At the r2SCAN level, GeS5Sc2 (Imm2, orthorhombic) (temperature: 300) shows a lattice thermal conductivity along c at 300 K by the Boltzmann equation in r2SCAN of 4.96 W/(m K).